Calculated properties

formula & case & method & remark & result \\
\hline
2H-MoTe2 (P63/mmc) with Sb on 2.08% of the Te sites (5.4×10²⁰ cm⁻³) & bulk layered crystal, periodic array of neutral dopants, at the undoped r2SCAN+rVV10 lattice, no spin-orbit coupling & LAK on r2SCAN+rVV10 geometries & not checked against measurements & Fermi level below the valence band edge (undoped host with as many holes in rigid bands) 0.121 eV; density of states at the Fermi level (undoped host with as many holes in rigid bands) 8.2e+21 per eV per cm³ \\
GaSb (F-43m) at a substitutional Be doping level of 5.5×10²⁰ cm⁻³ (Ga-site dopant fraction x = 3.12%) & periodically repeated neutral impurity, at the pure host's r2SCAN+rVV10 lattice constants, SOC not included & DFT (r2SCAN) & not checked against measurements & Fermi level below the valence band edge (undoped host with as many holes in jellium) 0.253 eV \\
AlAs (F-43m) at a substitutional Zn doping level of 3.4×10²⁰ cm⁻³ (Al-site dopant fraction x = 1.56%) & neutral dopants arranged periodically, fixed undoped r2SCAN cell, without spin-orbit interaction & DFT (r2SCAN) & not checked against measurements & Fermi level below the valence band edge (undoped host with as many holes in rigid bands) 0.090 eV; density of states at the Fermi level (undoped host with as many holes in rigid bands) 5.6e+21 per eV per cm³ \\
BAs (F-43m) at a substitutional Ge doping level of 5.7×10²⁰ cm⁻³ (As-site dopant fraction x = 1.56%) & neutral dopants arranged periodically, fixed undoped r2SCAN cell, without spin-orbit interaction & TASK on r2SCAN geometries & not checked against measurements & Fermi level below the valence band edge (undoped host with as many holes in rigid bands) 0.285 eV; density of states at the Fermi level (undoped host with as many holes in rigid bands) 3.1e+21 per eV per cm³ \\
hexagonal 2H-MoTe2 (P63/mmc) with Mo sites 4.17% occupied by Nb (5.4×10²⁰ dopants/cm³) & bulk layered structure, periodically repeated neutral impurities, r2SCAN+rVV10 lattice of the pure host, spin-orbit coupling not included & r2SCAN on r2SCAN+rVV10 geometries & not checked against measurements & Fermi level below the valence band edge (undoped host with as many holes in rigid bands) 0.139 eV; density of states at the Fermi level (undoped host with as many holes in rigid bands) 8.1e+21 per eV per cm³ \\
Si3Ge:Tl (P-4m2, 4.17% of Si sites, [Tl] = 1.5×10²¹ cm⁻³) & ordered alloy, neutral dopant supercell, mm2 site bonded to 2 Si and 2 Ge, cell not relaxed after doping (undoped r2SCAN lattice), no spin-orbit & HSE06 on r2SCAN geometries & not checked against measurements; another form is close in energy, and other methods may prefer it; the band is ill-defined at some k-points; the Fermi level is uncertain & Fermi level below the valence band edge 0.389 eV; Fermi level below the conduction band edge 1.019 eV \\
GaAlAs2:Si (P-4m2, 6.25% of As sites, [Si] = 1.4×10²¹ cm⁻³) & periodically doped ordered alloy, neutral impurities, r2SCAN cell parameters from before doping, excluding SOC & TASK on r2SCAN geometries & not checked against measurements & Fermi level below the valence band edge (undoped host with as many holes in rigid bands) 0.296 eV; density of states at the Fermi level (undoped host with as many holes in rigid bands) 7.4e+21 per eV per cm³ \\
heavily germanium-doped BAs (F-43m, 2.3×10²¹ dopant atoms/cm³ on 6.25% of the arsenic sites) & neutral dopants arranged periodically, fixed undoped r2SCAN cell, without spin-orbit interaction & TASK on r2SCAN geometries & not checked against measurements & Fermi level below the valence band edge (undoped host with as many holes in jellium) 0.667 eV \\
InAlP2 (P-4m2) with Cd on 6.25% of the Al sites (6.8×10²⁰ cm⁻³) & ordered alloy, periodic array of neutral dopants, at the undoped r2SCAN lattice, no spin-orbit coupling & DFT (r2SCAN) & not checked against measurements & Fermi level below the valence band edge (undoped host with as many holes in rigid bands) 0.213 eV; density of states at the Fermi level (undoped host with as many holes in rigid bands) 6.8e+21 per eV per cm³ \\
heavily zinc-doped AlSb (F-43m, 1.1×10²¹ dopant atoms/cm³ on 6.25% of the aluminum sites) & periodically repeated neutral impurity, at the pure host's r2SCAN+rVV10 lattice constants, SOC not included & LAK on r2SCAN geometries & not checked against measurements & Fermi level below the valence band edge (undoped host with as many holes in jellium) 0.280 eV \\
GaAs (F-43m) with Hg on 6.25% of the Ga sites (1.4×10²¹ cm⁻³) & periodic array of neutral dopants, at the undoped r2SCAN lattice, no spin-orbit coupling & LAK on r2SCAN geometries & not checked against measurements & Fermi level below the valence band edge (undoped host with as many holes in jellium) 0.340 eV \\
InAlP2 (P-4m2) with Zn on 12.5% of the In sites (1.4×10²¹ cm⁻³) & ordered alloy, periodic array of neutral dopants, at the undoped r2SCAN lattice, no spin-orbit coupling & HSE06 on r2SCAN geometries & not checked against measurements & Fermi level below the valence band edge 0.301 eV; Fermi level below the conduction band edge 2.533 eV \\
ZnSe (F-43m) with Cu on 6.25% of the Zn sites (1.4×10²¹ cm⁻³) & periodic array of neutral dopants, at the undoped r2SCAN lattice, no spin-orbit coupling & DFT (r2SCAN) & not checked against measurements; the band is ill-defined at some k-points & Fermi level below the valence band edge 0.150 eV; Fermi level below the conduction band edge 1.789 eV \\
AlP (F-43m) with C on 6.25% of the P sites (1.5×10²¹ cm⁻³) & periodic array of neutral dopants, at the undoped r2SCAN lattice, no spin-orbit coupling & TASK on r2SCAN geometries & not checked against measurements & Fermi level below the valence band edge (undoped host with as many holes in jellium) 0.211 eV \\
AlAs (F-43m) at a substitutional Zn doping level of 6.8×10²⁰ cm⁻³ (Al-site dopant fraction x = 3.12%) & neutral dopants arranged periodically, fixed undoped r2SCAN cell, without spin-orbit interaction & LAK on r2SCAN geometries & not checked against measurements & Fermi level below the valence band edge (undoped host with as many holes in jellium) 0.146 eV \\
BP (F-43m) at a substitutional Be doping level of 6.7×10²⁰ cm⁻³ (B-site dopant fraction x = 1.56%) & neutral dopants arranged periodically, fixed undoped r2SCAN cell, without spin-orbit interaction & HSE06 on r2SCAN geometries & not checked against measurements & Fermi level below the valence band edge 0.226 eV; Fermi level below the conduction band edge 2.098 eV \\